When AgK4TeS2 (space group C2) is calculated with HSE06, the calculated E_gap is 2.74 eV.

We ran r2SCAN+rVV10 on the (112) surface of Ti3Sc2Sb2S12 (space group C2/m) and found that its surface energy σ is 0.50 J m-2.

We ran r2SCAN+rVV10 on CoMn3Sb5 (space group P6_3/mmc) and found that its cell volume per atom is 21.3 Å3/atom.

We ran r2SCAN+rVV10 on Zn2CO3S (space group P2_1/c) and found that its cell volume per atom is 13.4 Å3/atom.